Computed values

[hybrid DFT (HSE06)] KSrP in Pnma: calculated band gap = 2.20 eV
[hybrid DFT (HSE06)] As2S5 in Fdd2: calculated band gap = 2.70 eV; vs expt.: As2S5 (amorphous): optical gap 2.2 eV (optical absorption edge)
[DD-r2SCANH with spin-orbit coupling] defect chalcopyrite zinc gallium telluride: calculated band gap = 1.64 eV; vs expt.: band gap 1.35 eV (defect chalcopyrite, 298 K)
[hybrid DFT (HSE06)] In2GeTe in I-42d: calculated band gap = 0.41 eV
[hybrid DFT (HSE06)] wurtzite-stannite copper zinc silicon selenide: calculated band gap = 1.68 eV; vs expt.: band gap 2.2 eV (wurtz-stannite, indirect, E parallel to c, extrapolated to 0 K)
[r2SCAN+rVV10] CdI2-type magnesium iodide: calculated band gap = 4.08 eV
[hybrid DFT (HSE06)] elpasolite Cs2KInF6 in Fm-3m: calculated band gap = 7.82 eV
[hybrid DFT (HSE06)] HfV2O6 in Pbcn: calculated band gap = 2.17 eV